Calculated properties

| Formula | Case | Theory | Remark | Core-level N 1s binding-energy shift (relative to N bonded to 3 Si in gaseous SiH3(NSi2H6)) [eV] |
|---|---|---|---|---|
| unpassivated silicon (100) in the p(2×2) tilted-dimer structure | N atom (in H8NSi3; bonded to 3 Si) of reacted trisilylamine (split into H8NSi3 (on Si) and H (on Si)), areal coverage of 0.85 per square nanometer | HSE06 ΔSCF on r2SCAN+rVV10 geometries | not checked against measurements; other products may be lower | -0.55 |